| Formula | Symmetry | System | Method | Remark | Result |
|---|---|---|---|---|---|
| Hg2 Mg1 Se5 Zn2 | I-4m2 | - | HSE06 | - | computed maximum bandgap in the neighbourhood of the Fermi energy 1.331 eV; computed electronic gap between occupied and empty levels 1.331 eV |
| Fe4 Ge2 Yb1(100) surface | P42/mnm | t_film = 10.6 Å | PBEsol | - | computed E_gap 0.00 eV |
| Mg2 O4 Sn1 Zn1 | Pmm2 | Au_{Zn}, 1 of 4 replaced | r²SCAN+D3(BJ) | - | a 3.958 angstrom; unit-cell edge length b 6.944 angstrom; lattice constant c 3.635 angstrom; average of the 6 shortest interatomic distances from the doping site 2.696 angstrom; per-atom volume change ΔV/V_0 6.670 % |
| Sr4CaB3N6 | Im-3m | C substituting for N, 1 in 12 | PBEsol | - | substitution energy E_sub 1.65 eV |
| tialite (Al2TiO5) | - | Ru_{Al}, 1 of 12 replaced | r²SCAN | doubtful: the cell isn't fully relaxed | substitution energy E_sub 6.86 eV |
| Sc3Ag2Ga4 | C2/m | (001) surface, 14.5 Å film | HISS | - | work function 4.18 eV |
| O4 Ti1 V1(010) surface | Imm2 | t_film = 9.4 Å | PBEsol | - | average distance from each atom to its closest neighbor 1.832 angstrom; film thickness (nucleus to nucleus) 8.255 angstrom; shortest interatomic distance 1.712 angstrom |
| Hf2 Mg3 N6 Ti1 | - | thin (100)-oriented layer, film thickness ~13 Å, plane indexed on the ordered lattice, Zn replacing the outermost Mg atoms | HSE06 | - | computed E_gap 1.86 eV |
| Ag5 Se1(10-10) surface | P-62m | t_film = 4.4 Å | AM05 | doubtful: it includes the strain energy of another functional's geometry | E_surf 1.19 J m-2 |
| Co1 Ni3 Pd1 | Cm | - | PET-OMat-S (machine-learned potential) | without LO-TO splitting | top zone-centre optical mode 256 cm⁻¹ |
| Cu4MnSe4 | I-42m | (001) surface, 16.7 Å film | BLYP | - | magnetization M 0.33 Bohr magnetons per atom |
| Al3 As7 Ga2 In2 | Cm | Va_{As}⁰ (site 2 of 7), 56-atom supercell | r²SCAN | doubtful: the moment doesn't fit the electron count, so bands are partly filled on this k-mesh | total spin magnetic moment of the cell 0.778 μB; maximum local spin moment 0.080 μB |